We ran ωB97M-V/C-PCM//B3LYP-D4 on the ring opening of Si(OH)2O(SiH2O)2, a cluster model of strained SiO2, by HF2⁻ in aqueous solution at the Si–O bond of Si(OH)2-O (3 extra explicit H2O, [etchant] = 1 M, associative pathway) (remark: this method missed its lab check) and found that its complexation free energy at 25 °C (reactant complex minus separated reactants) is 14.0 kJ/mol, its relative Gibbs energy of TS1 (Si-F formation, 25 °C, separated reactants taken as zero) is 40.8 kJ/mol, its free energy of the adduct intermediate relative to the isolated reactants at 25 °C is 31.4 kJ/mol, its Gibbs free energy of TS2 (Si–O bond cleavage with H transfer) relative to the separated reactants at 25 °C is 36.0 kJ/mol and its Gibbs energy ΔG of the post-reactive complex relative to the reactants at infinite separation (25 °C) is -6.3 kJ/mol.